1. substitutional hydrogen on an oxygen site, H_O, in amorphous indium gallium zinc oxide (In:Ga:Zn = 4:1:1), mean over 4 sites with 2 In + 1 Ga + 1 Zn around the site: DFT-HSE06 (remark: a learned potential made the glass; not checked against measurements; in r2SCAN it would probably ionise first at some sites) lowest barrier for a single H hop between metal atoms, charge state +1 0.93 eV
2. monoclinic ZrO2, substitutional chromium on the zirconium site (Cr_Zr), most stable geometry for each charge state: DD-r²SCAN (remark: not checked against measurements) relaxation volume for q = -2, EF at the VBM 3.9 Å³, relaxation volume at charge -2, Fermi level at the bottom of the conduction band 3.3 Å³
3. 3C-SiC (space group F-43m, #216), substitutional zinc on the carbon site (Zn_C), charge state +1, 3 unpaired electrons, free-carrier scattering neglected, defect concentration 1 × 10²⁰ cm⁻³, T = 300 K, RTA: PBEsol (partly with r²SCAN force constants) + T-matrix and Boltzmann transport (remark: the same calculation in r2SCAN missed its lab check on dopants that give free carriers; the defect's scattering is probably a little low; leaves out scattering by the defect's spin or reorientation; may not be converged in the phonon mesh; from a small supercell, whose images affect the defect strongly) phonon frequency at 50% cumulative lattice thermal conductivity 2.3 THz, phonon mean-free-path threshold below which 50% of heat conduction occurs 1100 nm
4. amorphous Si2N2O with 1.7 NH2, 3.4 OH and 3.4 NH per nm², reaction N-H* + PH2(tBu) → N-PH2* + isobutane (PH2(tBu) = (tert-butyl)phosphine), 1.18 nm² cell, gas at 10 Pa: transition-state theory on HSE06-D3(BJ)//r²SCAN+rVV10 (remark: r2SCAN+rVV10 missed its lab check on sticking probabilities; its edge-sharing tetrahedra may be unusually reactive; one patch of a glass that a learned potential made; the slab has a lower form; with estimated vibrations) log10 k_fwd (k_fwd in s⁻¹, adsorbed reactant) at 250 °C -19.0
5. α-cristobalite SiO2(101) with 4.9 single silanols per nm², O atom (bonded to O and Si of the surface) of adsorbed atomic O, coverage 0.61 per nm²: r²SCAN+rVV10 (remark: at best metastable, as a reacted form is lower; a bond of the surface opens) adsorbate–surface O–O bond length 1.49 angstrom, O–Si bond length to the surface 1.66 angstrom, z − z(top heavy atom of the adsorbate-free surface) -1.0 angstrom
6. the gas-phase reaction BCl2(OMe) → BHCl2 + HCHO: ωB97M-V//PBE0-D3(BJ) (remark: not checked against measurements) reaction enthalpy change, ΔH_rxn (298 K) 224.5 kJ mol⁻¹, reaction Gibbs energy, ΔrG, at T = 298 K and p = 1 bar 179 kJ mol⁻¹, reaction Gibbs energy, ΔrG, at T = 500 K and p = 1 bar 147 kJ mol⁻¹, reaction Gibbs energy, ΔrG, at T = 700 K and p = 1 bar 116 kJ mol⁻¹
7. polar Pca2₁ ZrO2 containing B on 6.25% of cation sites together with compensating O-site vacancies on 1.56% of O sites, stress-free, one Zr30B2O63 SQS, monodomain, 1 = long axis, 3 = polarization direction with fluorite as the nonpolar reference: DFT-PBEsol (remark: not checked against measurements) C11 333 GPa, C22 335 GPa, C33 332 GPa, C23 122 GPa, C13 114 GPa, C12 136 GPa
8. gas-phase reaction NbF5(NCMe) → NbF5 + MeCN, NCMe: acetonitrile: PBE0-D3(BJ) R(Nb-N_LG) in the reactant, LG = leaving group 2.326 angstrom, total Mayer-Wiberg bond order to the leaving ligand 0.30, relaxed stretching force constant of the bond being broken 88 N/m, Σq_Bader over the atoms of the leaving ligand, reactant state 0.09 e, De to unrelaxed fragments 115 kJ mol⁻¹
9. SiH3Cl(ads) on clean Co(0001), coverage 1.19 per nm², reacted: split into SiH2Cl (on Co) and H (on Co), 1 Si-H bond opened: RPBE minimum Si-Co distance between adsorbate Si and surface Co 2.25 angstrom
10. isolated F⁰–Mo⁰ atom pair, lowest electronic state found, relative to the separated-atom limit: scalar-relativistic CCSD(T) (remark: not checked against measurements) interaction energy ΔE_int at 0.3 Å 2943.1 eV, interaction energy ΔE_int at 0.35 Å 1999.9 eV, interaction energy ΔE_int at 0.4 Å 1413.5 eV, interaction energy ΔE_int at 0.45 Å 1031.7 eV, interaction energy ΔE_int at 0.5 Å 767.7 eV, interaction energy ΔE_int at 0.6 Å 425.2 eV
11. F-terminated m-HfO2(-111) (18.3 F nm⁻²), ligand transfer F* + SiCl4 → Cl* + SiFCl3, which hands Cl to a top Hf atom (originally bonded to 5 F and 3 O; already with 1 Cl in place of as many F), surface area of 1.31 nm² per cell: HSE06-D3(BJ)//r²SCAN+rVV10 (remark: r2SCAN+rVV10 missed its lab check on barriers; a higher saddle may lie on the way; the starting surface has a lower form; the surface is metastable, as it has a lower form) Ea from the adsorbed state 1.24 eV, ETS relative to the separated reactants 0.65 eV, reverse activation energy from the adsorbed products 0.52 eV, overall barrier including desorption (largest rise from any state to a later one) 1.65 eV
12. a-Si3N4 surface bearing 4.3 NH2 groups and 4.3 NH groups per nm², reaction [C2F3O2]* + Mo(CO)6 → [C2F3O2]Mo(CO)5* + CO at a full inhibitor layer of CF3COOH (bound by CF3COOH + NH2* → C2O2F3* + NH3; 3.4 per nm²), A = 1.16 nm² per cell: HSE06-D3(BJ)//r²SCAN+rVV10 (remark: not checked against measurements; its edge-sharing tetrahedra may be unusually reactive; one patch of a glass that a learned potential made; the slab has a lower form) apparent activation energy relative to the separated reactants 0.93 eV, activation barrier relative to the adsorbed state 1.41 eV, E(adsorbed products) − E(separated reactants) 0.70 eV, overall reaction energy, separated reactants to separated products 0.71 eV